DFT results

Crystal & Symmetry & Functional & Mean atomic volume [A^3/atom] \\
\hline
Sc2CoSiGe & C2/m, #12 & DFT-PBEsol & 16.0 \\